r²SCAN+rVV10 with HSE06 band edges predicts that Pmn21 Cu2ZnSiS4(010) on P63mc ZnS(10-10) [4H polytype] has a VBO (Cu$_2$ZnSiS$_4$ relative to ZnS) of 0.671 eV and a CBO (Cu$_2$ZnSiS$_4$ relative to ZnS) of -0.0706 eV. r²SCAN+rVV10 gives Sc$_2$S$_3$ (001)/Si (100), coincidence cell 3 an interfacial work of separation of 0.981 J/m2, a minimum distance across the interface d$_{min}$ of 2.28 Å and an interfacial dipole of -0.804 eV. r²SCAN+rVV10 with HSE06 band edges predicts that Au (111) on top of ZnGa$_2$O$_4$ (001) has an electron Schottky barrier of 1.91 eV. r²SCAN+rVV10 gives Cmcm Gd3NbO7(100) on Fm-3m MgS(100), fit 2 an interfacial work of separation of 0.859 J/m2, a minimum distance across the interface d$_{min}$ of 2.00 Å and an interfacial dipole of -1.76 eV. r²SCAN+rVV10 predicts that R-3m Ge4As2Te7(0001) on Fm-3m PbS(100), fit 2 has an interfacial work of separation of 0.358 J/m2, a minimum distance across the interface d$_{min}$ of 3.48 Å and an interfacial dipole of 0.0396 eV. r²SCAN+rVV10 predicts that triclinic HfZrO$_4$ (001) [baddeleyite (001)]/CaSb$_2$O$_6$ (10$\bar{1}$2) has an interfacial work of separation of 1.75 J/m2, a minimum distance across the interface d$_{min}$ of 1.91 Å and an interfacial dipole of 0.383 eV. r²SCAN+rVV10 with HSE06 band edges predicts that the ScAlN$_2$ (010) [wurtzite (10-10)]/ZnSiN$_2$ (010) heterointerface, coincidence cell 2 has a VBO (ScAlN$_2$ relative to ZnSiN$_2$) of 0.299 eV and a CBO (ScAlN$_2$ relative to ZnSiN$_2$) of -0.371 eV. r²SCAN+rVV10 with HSE06 band edges gives Fm-3m Co2FeAl(110) on P31c Si3N4(10-10) (remark: this method failed a lab check: a barrier's change between two metals on one substrate) an electron Schottky barrier of 3.76 eV and a hole Schottky barrier of 2.38 eV. r²SCAN+rVV10 gives Fm-3m Ba2MgWO6(111) on P63/mmc MoSe2(0001) an interfacial work of separation of 0.457 J/m2, a minimum distance across the interface d$_{min}$ of 3.04 Å and an interfacial dipole of -0.326 eV. r²SCAN+rVV10 gives Au (111)/LiOH (001) (remark: this method failed a lab check: work of separation) an interfacial work of separation of 0.394 J/m2. r²SCAN+rVV10 gives Li (110) on top of Sr-terminated SrZrO$_3$ (101) (remark: this method failed a lab check: a work of adhesion's change between two substrates) an interfacial work of separation of 0.950 J/m2, a work of adhesion (capped at twice the metal surface energy) of 0.951 J/m2 and a θ$_c$ of 42.7 deg. HSE06 with spin–orbit coupling predicts that the Al$_{0.6875}$Ga$_{0.3125}$As$_{0.4375}$P$_{0.1875}$Sb$_{0.375}$/AlAs heterojunction, pseudomorphic on GaAs(001) has a CBO (AlAs relative to Al$_{0.6875}$Ga$_{0.3125}$As$_{0.4375}$P$_{0.1875}$Sb$_{0.375}$) of -0.0845 eV, a VBO (Al$_{0.6875}$Ga$_{0.3125}$As$_{0.4375}$P$_{0.1875}$Sb$_{0.375}$ relative to AlAs) of 0.724 eV, a calculated energy gap of Al$_{0.6875}$Ga$_{0.3125}$As$_{0.4375}$P$_{0.1875}$Sb$_{0.375}$ of 1.33 eV and a calculated energy gap of AlAs of 1.97 eV. r²SCAN+rVV10 gives Sb (0001) on top of CaSnO$_3$ (001) an interfacial separation of 2.09 Å. r²SCAN+rVV10 with HSE06 band edges predicts that Pa-3 RuSe2(100) on P-4m2 AlInP2(100) [zincblende (110)] has a VBO (RuSe$_2$ relative to AlInP$_2$) of -0.215 eV and a CBO (RuSe$_2$ relative to AlInP$_2$) of -1.18 eV. HSE06 with spin–orbit coupling gives the Zn$_{0.75}$Mg$_{0.25}$S$_{0.625}$Se$_{0.375}$/ZnMgSe (87.5% Zn) heterojunction, pseudomorphic on GaAs(001) a CBO (Zn$_{0.875}$Mg$_{0.125}$Se relative to Zn$_{0.75}$Mg$_{0.25}$S$_{0.625}$Se$_{0.375}$) of -0.137 eV, a VBO (Zn$_{0.75}$Mg$_{0.25}$S$_{0.625}$Se$_{0.375}$ relative to Zn$_{0.875}$Mg$_{0.125}$Se) of -0.389 eV, a calculated energy gap of Zn$_{0.75}$Mg$_{0.25}$S$_{0.625}$Se$_{0.375}$ of 2.94 eV and a calculated energy gap of Zn$_{0.875}$Mg$_{0.125}$Se of 2.42 eV. r²SCAN+rVV10 gives cubic C (111)/trigonal SiO$_2$ (01$\bar{1}$1), coincidence cell 4 a minimum distance across the interface d$_{min}$ of 1.38 Å.